With DD-PBE0 on HSE06 geometries, we obtain for a tantalum dopant on a hafnium site paired with an oxygen vacancy in hafnium zirconate in Pc (polar orthorhombic phase, Hf and Zr in alternate (001) planes, charge 0, spin 1/2, on the O site with 2 Hf and 2 Zr at a mean 2.19 Å, about C1 symmetry, nucleus: Zr with 6 O at 2.07 to 2.36 Å, 3.27 Å from the atom with the most spin) (remark: hardly checked against measurements for such a metal; the isotropic part lacks core polarization) a Zr-91 spin-dipolar hyperfine constant A_dip (A∥ = A_iso + 2A_dip) of -2.42 MHz.
With optB86b-vdW, we obtain for a parallel bilayer of MgCl2 on SnS2 in AbC BcA stacking (sites lettered from the bottom, anions in capitals, strained to a common lattice) (remark: not checked against measurements) a calculated bandgap energy of 1.49 eV.
Calculations on a tin dopant on a silicon site in trimolybdenum silicide in Pm3̄n (chemical potentials bounded by the elemental phases or spontaneous vacancy formation, competing compounds not considered) with RPBE on r2SCAN geometries (remark: not checked against measurements) yield a Sn impurity formation energy in the Mo-rich limit, referenced to bulk Sn of 0.57 eV and a Sn impurity formation energy in the Si-rich limit, referenced to bulk Sn of 1.79 eV.
Calculations on the reaction Cu(P(CH3)3)(acac)* → Cu(CH3C(O)CHC(CH2)O)(P(CH3)3)* + H* on Al-terminated θ-CuAl2(001) precovered with 5.5 C2H5 per nm² (1.83 nm² cell, acac: acetylacetonate) with harmonic transition-state theory on optB88-vdW//rev-vdW-DF2 (remark: the same calculation in rev-vdW-DF2 missed its lab check on clean surfaces' barriers; the surface itself rearranges; the layer rearranges into a higher form than its reference, and a lower one may exist; may be too fast, as any rise to the separated fragments isn't counted) yield a log10(sr) at 300 °C, with sr the reactive sticking coefficient without blocking by the layer of -13.0.
Calculations on a palladium dopant on a cadmium site in cadmium(II) telluride (N↑ − N↓ equivalent to 2 μB at q = 0 and 1 μB at q = -1) with DD-r2SCAN yield a ΔQ (0/-1) of 5.49 amu^½ Å and a peak atomic displacement for the 0/-1 charge-state pair of 0.18 Å.
Calculations on an ordered monolayer of the phosphonic acid C8H19O3P (R-PO(OH)2 → RPO3H* + H*, R = octyl, H* on a surface anion) on bare monoclinic ZrO₂(001) substrate (coverage 2.48 molecules nm⁻², 2 per surface cell) with rev-vdW-DF2 (remark: this kind of calculation missed its lab check; such changes were mostly too negative; the surface may rebuild to a lower form; protons moved, so the layer isn't quite the equation's product; includes a rearrangement of the surface) yield a work function change upon coating (vacuum level shift, no band bending) of -1.74 eV.
Calculations on a Cl atom (bonded to 3 W of the surface; one of 3 alike) of reacted NbCl5 (split into Cl2Nb (on W) and 3 × Cl (on W)) on W(110) (clean surface) (adsorbed at a surface density of 0.88 × 10¹⁴ per cm²) with r2SCAN on r2SCAN+rVV10 geometries (remark: other products may be lower) yield a Bader charge on Cl in the ground state of -0.65 e, a Bader charge on Cl in the core-hole state, including the charge of the hole of -0.14 e and a Bader electron gain ΔN of the adsorbate in response to core ionization (overestimates the transferred charge) of 0.60.
With HSE06 on r2SCAN geometries, we obtain for an O atom (bonded to 1 In, 1 Ga and 1 Zn; 3.30 Å from the defect) at interstitial H (charge +1; as a hydroxyl; nearest metals In at 2.7 Å, In at 2.8 Å, Zn at 2.8 Å, Zn at 2.8 Å and Ga at 3.1 Å) in amorphous In-Ga-Zn oxide (In:Ga:Zn = 2:1:3) (remark: such values missed their lab check; a learned potential made the glass; includes a lasting rearrangement of the glass) a NQCC C_Q for ¹⁷O of 5.22 MHz.